Calculated properties

1. AgAuS2 (C2/m): LDA (VWN) electronic DOS in a window of about ±0.2 eV centered on the Fermi energy 0.130 states/eV per atom
2. WMoNiAl (F-43m): HSE06 (remark: doubtful: a missing or small moment may come from starting with too little spin, or none) electronic DOS in a window of about ±0.2 eV centered on the Fermi energy 0.629 states/eV per atom, mean carrier speed at the Fermi energy 3.902 10⁵ m/s
3. ZnV2Te4 (C2/m): PBEsol+SOC electronic DOS in a window of about ±0.2 eV centered on the Fermi energy 0.335 states/eV per atom, largest atomic spin magnetic moment 2.003 Bohr magnetons, highest atom-resolved orbital moment m_L in absolute value 0.006 Bohr magnetons
4. ZrCoNiSi2 (I-4m2): HSE06 electronic DOS in a window of about ±0.2 eV centered on the Fermi energy 0.242 states/eV per atom, spin polarization ratio near the Fermi energy 16.74 %, largest atomic spin magnetic moment 1.515 Bohr magnetons